Calculated properties

thermal ALD of Mo on Mo(111) from Mo(N(CH3)2)4, then Si2H6, doses: 10 Pa for 2 s then 100 Pa for 10 s, with 5 s purges; a mean-field microkinetic model on optB88-vdW//rev-vdW-DF2 (worse than guessing on published processes) (remark: this model missed its lab check; the model has no sink for the precursor's carbon, so any that stays limits growth; saturation is unsure, as dense layers rebuild the surface; no growth of Mo, with solid SiC favoured; that may be false, as this functional puts deposition too far uphill); net Mo growth per cycle at 300 °C: 0.00 atoms/nm²; net Mo growth per cycle at 400 °C: 0.00 atoms/nm²
Mo5Si3 film grown by thermal ALD from sequential MoO2Br2 and SiH3N(CH3)2 exposures, in that order, on Si-terminated Mo5Si3(110), doses: 10 Pa for 2 s then 100 Pa for 10 s, with 5 s purges; a mean-field microkinetic model on RPBE//rev-vdW-DF2 (worse than guessing on published processes) (remark: this model missed its lab check; some by-products' volatility is assumed; saturation is unsure, as dense layers rebuild the surface; no growth of Mo5Si3, with solid SiO2 favoured; that may be false, as this functional puts deposition too far uphill); net Mo growth per cycle at 100 °C: 0.00 atoms/nm²; net Si growth per cycle at 100 °C: 0.00 atoms/nm²; net Mo growth per cycle at 200 °C: 0.00 atoms/nm²; net Si growth per cycle at 200 °C: 0.0053 atoms/nm²; net Mo growth per cycle at 300 °C: 0.00 atoms/nm²; net Si growth per cycle at 300 °C: 0.00 atoms/nm²